First-principles data

Compound, System, Theory, Rh-H distance (breaking bond) [Å], Mayer bond index of the breaking Rh···H bond, Distance between the N and H atoms of the bond being made [Å], N–H Mayer bond order (forming bond)
transition state for the gas-phase abstraction reaction RhH(CO)4 + NH2 → Rh(CO)4 + NH3, on the doublet potential energy surface, ωB97X-D3(BJ), 1.59, 0.69, 1.95, 0.11